First-principles data

formula & case & theory & remark & log10 of the uptake rate on Mo(110) over that on SiO2 (250 °C) & log10 of the uptake rate on Mo(110) over that on SiO2 (400 °C) & log10 of the uptake rate on Mo(110) over that on SiO2 (550 °C) \\
\hline
bare Mo(110) versus amorphous SiO2 with 4.1 OH per nm² & initial uptake of MoCl5 after the inhibitor benzenethiol (100 Pa; a layer with a one-molecule gap in each cell wherever it stays), precursor at 10 Pa & transition-state theory on r²SCAN+rVV10 (no better than guessing on published processes) & this method missed its lab check on sticking probabilities; first steps on ideal surfaces, not a film's selectivity; one patch of a glass that a learned potential made; the slab has a lower form; this approach missed its lab check on selectivity; uptake on Mo(110) may be too high; uptake on SiO2 may be too low & 1.0 & 1.8 & 2.2 \\